Mo(110) with adsorbed BF3
functional: optB88-vdW//rev-vdW-DF2
remark: the same calculation in rev-vdW-DF2 missed its lab check on binding energies
harmonic ΔG_ads at 200 °C, 10 Pa: 0.52 eV
harmonic ΔG_ads at 300 °C, 10 Pa: 0.76 eV
harmonic ΔG_ads at 400 °C, 10 Pa: 1.00 eV